First-principles data

harmonic transition-state theory on optB88-vdW//rev-vdW-DF2 predicts that the reaction RhCp(CO)2* → Rh(cyclo[CCHCHCHCH])(CO)2* + H* on Si-terminated MnP-type RhSi(011) (axes b < a < c) (remark: the same calculation in rev-vdW-DF2 missed its lab check on barriers) has a log10 of the forward rate constant in s⁻¹ (200 °C) of -1.6, a log10 of the forward rate constant in s⁻¹ (300 °C) of 0.9, a log10 of the forward rate constant in s⁻¹ (400 °C) of 2.7, a log10 of the backward rate constant in s⁻¹ (300 °C, per site at unit coverages) of -2.5 and a log10 of the reaction probability per collision from the gas (300 °C) of -0.4.
HSE06-D3(BJ)//r²SCAN+rVV10 gives the reaction O-H* + SiMe2(NMe2)2 → O-SiMe2(NMe2)* + HNMe2 (with further changes of bonds; SiMe2(NMe2)2 = bis(dimethylamino)dimethylsilane) on W native oxide, modeled as a-WO3 with 4.1 OH/nm² (1.46 nm² cell) (remark: not checked against measurements; one patch of a glass that a learned potential made; other bonds change too) a reaction energy (from the separated reactants to the adsorbed products) of -2.31 eV, a reaction energy (from the separated reactants to the separated products) of -1.78 eV and a desorption energy of the gaseous product of 0.53 eV.
HSE06 (partly with r²SCAN force constants) + T-matrix and Boltzmann transport predicts that the magnesium interstitial (Mg_{i}) in GaAs (gallium(III) arsenide) (charge +2, no free-carrier scattering, 1e20 defects/cm³) (remark: the same calculation in r2SCAN missed its lab check on dopants that give free carriers; the defect's scattering is probably a little low) has a lattice thermal conductivity at 300 K (free paths limited by boundaries to 20 nm) of 5.53 W/(m K), a lattice thermal conductivity at 300 K (free paths limited by boundaries to 100 nm) of 11.3 W/(m K) and a lattice thermal conductivity at 300 K (free paths limited by boundaries to 1000 nm) of 21.7 W/(m K).
scalar-relativistic CCSD(T) gives an isolated pair of neutral Sc and I atoms (lowest electronic state found, classical scattering by the repulsive part of the potential, by centre-of-mass energy) (remark: not checked against measurements) a momentum-transfer cross section (at 100 eV) of 5.02 Å², a momentum-transfer cross section (at 300 eV) of 2.98 Å² and a momentum-transfer cross section (at 1000 eV) of 1.48 Å².
HSE06 on r²SCAN geometries gives a Ga atom (bonded to 4 O at 1.83 to 1.85 Å) in amorphous InGaZnO_x (In/Ga/Zn molar ratio 2/1/2) (defect-free, quenched sample 3) (remark: such values missed their lab check; a learned potential made the glass) a quadrupole coupling C_Q of ⁷¹Ga of -11.6 MHz.
r2SCAN predicts that an N dangling bond (backed by three Ga) with added H near the interface of Al2O3 on Al0.25Ga0.75N(0001) (1.2 Å into the Al0.25Ga0.75N from interface 2, the N face, (000-1), of Al0.25Ga0.75N against Al2O3) (remark: one site in one model; a lower structure may be missing; not checked against measurements) has a binding energy (positive if bound) relative to a free H atom (charge 0 before and after) of 4.77 eV, a binding energy (positive if bound) relative to a free H atom (Fermi level at the VBM of Al0.25Ga0.75N) of 4.77 eV, a binding energy (positive if bound) relative to a free H atom (Fermi level at mid-gap of Al0.25Ga0.75N) of 4.31 eV and a binding energy (positive if bound) relative to a free H atom (Fermi level at the CBM of Al0.25Ga0.75N) of 2.87 eV.
r²SCAN+rVV10 gives N2O adsorbed on 4H-SiC(0001), with one OH on each top Si atom (coverage 1.02 per nm², intact) (remark: not checked against measurements; an idealized termination) an adsorption energy (negative if bound) of -0.23 eV.
LC-ωPBE-D3(BJ)/SMD//B3LYP-D4 predicts that Si–C bond scission by water in the low-k SiOCH cluster model Si(CH3)2(OH)–CH3 under aqueous conditions (3 further explicit waters, in pure water, dissociative path) (remark: this method missed its lab check; the change with temperature is unreliable) has a log10 of the Eyring rate per bond in s⁻¹ (80 °C, in pure water) of -18.7 and a log10 of the Eyring rate per bond in s⁻¹ (160 °C, in pure water) of -14.5.
PBEsol ΔSCF on r²SCAN+rVV10 geometries gives a surface Ni atom (bonded to 4 Si, and to S of the adsorbate; level with the adsorbate-free surface's top heavy atom) beside adsorbed atomic S on bare NiSi (010) substrate (Pnma axes, b < a, c) (coverage 0.89 per nm²) (remark: its lab check passed, but had no case like this; the thin slab distorts; the surface is metastable, as it has a lower form; a bond of the surface opens) a core-level Ni 2p3/2 binding-energy shift (relative to the substrate's own line) of -0.70 eV.
r2SCAN gives Mn on Al's site in Al (Fm-3m) a local moment on the solute of 3.2 μB and a change in the total moment from the defect of 3.2 μB.
PBEsol gives the band of the rock of CH3 bonded to O (2 modes per cell) at the reacting site after the step O-H* + Hf(MeCp)2Me(OMe) → O-Hf(MeCp)2(OMe)* + CH4 on hydroxylated α-Al2O3(0001) surface with 15.3 bridging OH groups per nm² (1.4 nm² cell) (remark: such values missed their lab check in r2SCAN+rVV10; the product may have lower forms) a harmonic wavenumber (intensity-weighted mean) of 1160 cm-1.
ωB97M-V//ωB97X-D3(BJ) gives the fragmentation pathway [CH2FCHF]⁺ → CH2FCF + [H]⁺ (gas phase) (parent molecule: 1,2-difluoroethyl radical) (remark: not checked against measurements) a dissociation energy at 0 K of 8.80 eV.
RPBE-D3//r²SCAN+rVV10 predicts that SnCl4 adsorbed on hydroxylated α-cristobalite SiO2(101) with 4.9 single Si–OH groups per nm² (coverage 0.61 per nm², intact) (remark: the same calculation in r2SCAN+rVV10 missed its lab check) has an adsorption energy (negative if bound) of -0.41 eV.
r²SCAN-D4//PBE0-D3(BJ) predicts that the gas-phase reaction BH2Ph → BH + C6H6 (remark: not checked against measurements; the saddle lies below the separated products) has an activation enthalpy at 298 K (one step) of 393.5 kJ/mol.
ωB97M-V//ωB97X-D3(BJ) gives AsCl2Br⁻(g) → AsClBr⁻(g) + Cl(g) (remark: not checked against measurements; a ground state's spin is unsure) a dissociation energy at 0 K of 3.16 eV.
r²SCAN + transition-state theory with r²SCAN vibrations predicts that a missing aluminum atom (VAl) in Al6Re (Cmcm, #63) (remark: this method missed its lab check on diffusion in compounds) has a log10 of the defect's own diffusion coefficient in cm²/s at 300 °C (along b) of -7.9.
RPBE on r²SCAN geometries predicts that Al on Ta's site in amorphous Ir45Ta55 (mean over sites) (remark: not checked against measurements; a learned potential made the glass; only 2 sites gave a value; sites were chosen for an easy hop of the host's atom) has a binding energy to a neighbouring Ta vacancy (positive if they attract) of -0.25 eV and a barrier to hop into a neighbouring Ta vacancy of 0.22 eV.
HSE06 predicts that a Si dangling bond (backed by one Ge, one O and one Si) with added O near the interface of HfO2/SiO2 on Si0.75Ge0.25(001) strained to Si (0.6 Å into the Si0.75Ge0.25 from interface 1, the upper (001) face of Si0.75Ge0.25 against SiO2) (remark: one site in one model; the site was built around H, so may be tight; a lower structure may be missing; the passivant also bonds to other atoms; not checked against measurements) has a binding energy (positive if bound) relative to a free O atom (charge -1 before and after) of 6.79 eV, a binding energy (positive if bound) relative to a free O atom (Fermi level at mid-gap of Si0.75Ge0.25) of 6.12 eV and a binding energy (positive if bound) relative to a free O atom (Fermi level at the CBM of Si0.75Ge0.25) of 6.57 eV.
ωB97X-D3(BJ) gives gaseous MoO2(OSiF(OSiH3)2)Br a dipole moment of 1.78 D.
ωB97M-V//ωB97X-D3(BJ) predicts that the gas-phase dissociative ionization e⁻ + GeMeCl2 → GeMeCl⁺ + Cl + 2 e⁻ (remark: not checked against measurements) has a thermochemical threshold energy at 0 K of 11.35 eV.
transition-state theory on optB88-vdW//r²SCAN+rVV10 predicts that the reaction Hf(NMe2)4 → HfC8H24N4(H2)* (in which the surface's O-H bond parts, with what it took from the surface in brackets; Hf(NMe2)4 = tetrakis(dimethylamido)hafnium) at a full inhibitor layer of trimethoxy(propyl)silane (bound by Si(nPr)(OMe)3 + H* → SiC5H13O2* + CH4O; 1.6 per nm²) on non-crystalline Ta2O5 with 4.7 surface OH groups per square nanometer (1.27 nm² cell, gas at 10 Pa) (remark: not checked against measurements; from a constrained structure, not a true saddle; one patch of a glass that a learned potential made; the product can fall back, so it assumes a further step that takes 1 s; the slab has a lower form; the top may be a constrained point on the way into the layer; with estimated vibrations) has a log10 of the net rate per site in s⁻¹, ignoring competing reactions (150 °C) of -8.7, a log10 of the net rate per site in s⁻¹, ignoring competing reactions (250 °C) of -10.8 and a log10 of the net rate per site in s⁻¹, ignoring competing reactions (350 °C) of -12.2.
PBEsol + Landauer transport predicts that C at the Σ13 (431)[-111] symmetric tilt grain boundary in bcc Mo (interstitial, 0.99 solute atoms per nm²) (remark: the same calculation in r2SCAN missed its lab check on pure metals' clean boundaries; may not be converged) has a specific resistance added to the clean boundary's of 0.013 fΩ m², a specific resistance of 0.783 fΩ m², a mean electron reflection probability of 49.0 % and a Landauer conductance per area of 0.6259 ×10¹⁵ S/m².
PBEsol predicts that polar orthorhombic (Pca21) Hf0.5Zr0.5O2 with Ce on 6.25% of the cation sites ((111) film at +3% biaxial strain, one quasi-random Hf15Zr15Ce2O64 cell, single domain, axis 1 the long one and 3 along the polarization as counted from fluorite) (remark: not checked against measurements) has an elastic constant C44 of 70 GPa, an elastic constant C55 of 38 GPa and an elastic constant C66 of 84 GPa.
r2SCAN gives interstitial H in non-crystalline Ga-Zn oxide of metal ratio Ga:Zn = 5:1 (Fermi level at the conduction band minimum, against ½H2) (remark: a learned potential made the glass; not checked against measurements) a standard deviation over sites of the formation energy (charge +1) of 0.21 eV and a standard deviation over sites of the formation energy (charge -1, counting only the hydride at -1) of 0.30 eV.